Computed values

## monoclinic Si$_{2}$GeSn (P2/m), +1% biaxial strain parallel to (010)
r²SCAN-L results
strain-induced change in total energy: 2.129 meV/atom
⟨σ$_{∥}$⟩ (tension positive): 1.467 GPa

## monoclinic InB$_{3}$P$_{3}$As (Cm), -0.5% biaxial strain parallel to (001)
PET-OMat-S (machine-learned potential) results
strain-induced change in total energy: 0.468 meV/atom
⟨σ$_{∥}$⟩ (tension positive): -0.975 GPa

## monoclinic NaLiMgZrSe$_{4}$ (P2/m), [100] axis strained uniaxially by -1%
CHGNet 0.3.0 (machine-learned potential) results
strain-induced change in total energy: 0.239 meV/atom
stress along the uniaxial loading direction (positive for tension): -0.355 GPa

## cubic AuCu (Pm$\bar{3}$m), +2.4% biaxial strain parallel to (001)
EAM (force field) results
strain-induced change in total energy: -1.700 meV/atom
⟨σ$_{∥}$⟩ (tension positive): -1.289 GPa

## cubic AgTlVF$_{6}$ (F$\bar{4}$3m), -4.5% biaxial strain parallel to (111)
PET-OMat-S (machine-learned potential) results
strain-induced change in total energy: 7.341 meV/atom
⟨σ$_{∥}$⟩ (tension positive): -1.387 GPa

## Ag6SnSO8 (I41/amd), +1% biaxial strain in the (110) plane
MACE-MPA-0 (machine-learned potential) results
strain-induced change in total energy: 0.720 meV/atom
⟨σ$_{∥}$⟩ (tension positive): 0.741 GPa

## monoclinic Y$_{4}$Au$_{4}$SiGe$_{3}$ (Cm), -1.2% biaxial strain parallel to (010)
MACE-MPA-0 (machine-learned potential) results
strain-induced change in total energy: 2.698 meV/atom
⟨σ$_{∥}$⟩ (tension positive): -1.734 GPa

## orthorhombic Ta$_{3}$Co$_{5}$ (Cmmm), [010] axis strained uniaxially by -1.2%
EAM (force field) results
remark: doubtful: it relaxed to a cell whose proportions differ from the given one's by over 8%
strain-induced change in total energy: 0.540 meV/atom
stress along the uniaxial loading direction (positive for tension): -1.105 GPa

## tetragonal Co$_{4}$Pd (I4/mmm), -1.5% biaxial strain parallel to (100)
PET-OMat-S (machine-learned potential) results
strain-induced change in total energy: 5.463 meV/atom
⟨σ$_{∥}$⟩ (tension positive): -4.971 GPa

## TaW4MoN6 (P-6m2), +3% biaxial strain in the (11-20) plane, other dimensions held
PET-MAD-S 1.6 (machine-learned potential) results
strain-induced change in total energy: 24.64 meV/atom
⟨σ$_{∥}$⟩ (tension positive): 13.27 GPa

## cubic Ca$_{3}$GeO$_{5}$ (P$\bar{4}$3m), -0.5% biaxial strain parallel to (001)
SevenNet-l3i5+D3(BJ) (machine-learned potential) results
strain-induced change in total energy: 0.199 meV/atom
⟨σ$_{∥}$⟩ (tension positive): -0.453 GPa

## Heusler FeCo2Ge (Fm-3m), +2% biaxial strain in the (001) plane
CHGNet 0.3.0 (machine-learned potential) results
strain-induced change in total energy: -1.385 meV/atom
⟨σ$_{∥}$⟩ (tension positive): -0.464 GPa